Simulation summary

compound; symmetry; method; result
BiCrF6; R-3, rhombohedral; r2SCAN+U; "in-plane (ab) hole effective mass 3.9 m_e; mh* (∥ c) 3.0 m_e"
Ba3O3S4V2; P6_3, hexagonal; r²SCAN; mh* (∥ c) 0.76 m_e
NaAg2Be2F7; R32; r²SCAN; "in-plane (ab) hole effective mass 18 m_e; mh* (∥ c) 45 m_e"
RbNaMgCl4; P21/m; r2SCAN+rVV10; "effective mass of holes in the b direction 0.73 m_e; hole mass 8° off the bc-plane normal 36 m_e"
CsHI; Immm; r2SCAN+rVV10; "a-axis hole effective mass 2.2 m_e; effective mass of holes in the b direction 3.1 m_e; mh* (∥ c) 7.7 m_e"
C10H14N3O8P; P-1, triclinic; r2SCAN+rVV10; mh* (4° from a) 15 m_e
Ga3NaTe5; R32, rhombohedral; r2SCAN+rVV10; "in-plane (ab) hole effective mass 3.2 m_e; mh* (∥ c) 0.56 m_e"
AgGdRaS3; C2/m, monoclinic; r2SCAN+rVV10; "effective mass of holes in the b direction 0.43 m_e; mh* (∥ c) 0.77 m_e; effective hole mass mh along the reciprocal axis a* 24 m_e"
Fr2AmTe3O12; R-3m; r²SCAN; "in-plane (ab) hole effective mass 17 m_e; mh* (∥ c) 9.5 m_e"
C28H12F4N4O2S2; P-1, triclinic; r2SCAN+rVV10; "mh* (6° from a) 2.2 m_e; effective hole mass along a direction tilted 8° from the normal to the a–b plane 5.2 m_e; mh* (14° from b*) 41 m_e"
LiAgCeBr6; P-31c; r2SCAN+rVV10; "in-plane (ab) hole effective mass 2.5 m_e; mh* (∥ c) 2.3 m_e"
Bi2Se2S; R3m; r2SCAN+rVV10; "in-plane (ab) hole effective mass 0.53 m_e; mh* (∥ c) 1.5 m_e"
C7H12Cl3NO4; P-1, triclinic; r2SCAN+rVV10; "hole effective mass along a direction 24° from [110] 5.0 m_e; hole effective mass along a direction 15° from [1−10] 20 m_e"
AlCl6MgRb; P-31c, trigonal; r2SCAN+rVV10; in-plane (ab) hole effective mass 4.2 m_e
BN2Na3; P2_1/c, monoclinic; r²SCAN; "effective hole mass along a direction tilted 7° from the c axis 2.9 m_e; hole mass 7° off the bc-plane normal 4.3 m_e; effective mass of holes in the b direction 6.0 m_e"
Ag2O7V2; C2/m, monoclinic; r²SCAN; "effective mass of holes in the b direction 1.8 m_e; hole effective mass along a direction 21° from [101] 5.0 m_e; hole effective mass along a direction 5° from [10−1] 12 m_e"